{"compound": "a rearranged form of amorphous Si3N4 with NH2 and NH, after replacing 2.6 NH2 per nm² by F", "system": "1.16 nm² cell", "method": "HSE06//r2SCAN+rVV10", "remark": "one patch of a glass that a learned potential made", "highest occupied level of the slab's upper half (relative to vacuum) [eV]": -6.56, "lowest unoccupied level of the slab's upper half (relative to vacuum) [eV]": -1.22}